First-principles data

Zn_i point defect near the interface of a-Al2O3 on a-InGa3Zn2O8, 1.6 Å into the amorphous Al2O3 from interface 2, bonded to 4 O at charge +2 by TASK (remark: one site in one model; shallow levels aren't counted) -> stable charge across the gap of amorphous InGa3Zn2O8 2 e